Computed values

Compound & Space group & Method & Colour CIELAB (L*) & Colour CIELAB (a*) & Colour CIELAB (b*) & Colour CIELAB (C*) \\
\hline
Cs1 Cu2 Se2 & I4/mmm & r2SCAN meta-GGA & 53 & -8 & 16 & 18 \\